We ran r2SCAN shifted to the HSE06 gap on Ba2InAlO5 (P63/mmc) and found that its direct absorption edge (α = 1 μm⁻¹) is 3.65 eV, its computed absorption onset relative to the band gap is 0.22 eV, its direct absorption edge (α = 10 μm⁻¹) is 5.11 eV, its 589 nm absorption coefficient due to k-conserving transitions is 0.00 per μm and its ideal solar cell efficiency for a 0.5 μm thick absorber with direct absorption only is 0.9 %.
We ran r2SCAN+rVV10 shifted to the HSE06 gap on monoclinic SrSAt (C2/m) and found that its direct absorption edge (α = 1 μm⁻¹) is 3.54 eV, its computed absorption onset relative to the band gap is 0.12 eV, its direct absorption edge (α = 10 μm⁻¹) is 3.67 eV, its 589 nm absorption coefficient due to k-conserving transitions is 0.00 per μm and its ideal solar cell efficiency for a 0.5 μm thick absorber with direct absorption only is 1.0 %.